Compound & Space group & System & Functional & Remark & Computed band gap E$_{g}$ [eV] & measured \\
\hline
inverse spinel magnesium orthotitanate & #74 & biaxial ε$_{∥}$ = +3%, (001) plane & DFT (PBEsol) & - & 2.68 & - \\
BeZnSi$_{2}$P$_{4}$ & #40 & - & HSE06 hybrid DFT & - & 0.49 & - \\
Sr$_{2}$HgSn & #225 & - & LAK & - & 0.44 & - \\
CCl2F2 & Fdd2 & - & PBEsol+D3 & - & 5.85 & - \\
Au7Ag & Fm-3m & - & HSE06 hybrid DFT & - & 0.00 & - \\
Ti5In4Ga & P4/mmm & - & HSEsol & - & 0.00 & - \\
Ca$_{2}$Pd$_{3}$AgIn$_{4}$ & #115 & - & r2SCAN meta-GGA & - & 0.00 & - \\
L10 iron palladium & #123 & ↑↑↓ spin order & DFT-LDA & - & 0.00 & - \\
LaIrRhPt$_{3}$ & #74 & - & HSE06 hybrid DFT & - & 0.00 & - \\
WMo$_{2}$Co$_{2}$ & #107 & - & LAK & - & 0.00 & - \\
NiAu$_{4}$ & #139 & - & rVV10 & - & 0.00 & - \\
Al4BAs4Sb & R3m & on the lattice of Ga4BAs4Sb & DFT (PBEsol) & - & 0.00 & - \\
YBiO4 & I41/amd & -2.4% biaxial strain in the (001) plane & HSE06 hybrid DFT & - & 2.43 & - \\
indium monoselenide & #139 & biaxial ε$_{∥}$ = -1%, (110) plane & HSE06 hybrid DFT & doubtful & 0.20 & unstrained InSe (rhombohedral, R3m): band gap = 1.32 eV (indirect) \\
ordered Ge$_{1.5}$Si$_{1.5}$C$_{2}$ & #160 & at a pressure of 2 GPa & GFN1-xTB (tight binding) & doubtful: it relaxed to a cell whose proportions differ from the given one's by over 8% & 0.00 & - \\
Sc$_{2}$SeTe$_{2}$ & #166 & biaxial ε$_{∥}$ = +0.8%, (0001) plane & sX-LDA & - & 0.69 & - \\
SrRuTeO$_{6}$ & #149 & biaxial ε$_{∥}$ = -1.5%, (0001) plane & HSE06 hybrid DFT & - & 1.87 & - \\
Cu$_{2}$CdSnO$_{4}$ & #5 & - & rev-vdW-DF2+SOC & - & 0.00 & - \\
HfAu$_{2}$ & #139 & at a pressure of 3 GPa & DFT (PBEsol) & - & 0.00 & - \\
YHf$_{2}$Al$_{4}$ & #139 & - & WC & - & 0.00 & - \\
ScGaAl$_{2}$N$_{4}$ & #1 & - & HSE06 hybrid DFT & - & 4.50 & - \\
WRu$_{2}$Pt & #38 & biaxial ε$_{∥}$ = -3%, (001) plane & r2SCAN meta-GGA & - & 0.00 & - \\
BeMn$_{4}$Se$_{3}$Te$_{2}$ & #44 & - & HSE06 hybrid DFT & not the ground state & 1.38 & - \\
FeNi$_{4}$Cd$_{3}$ & #123 & - & PBEsol+DMFT & - & 0.00 & - \\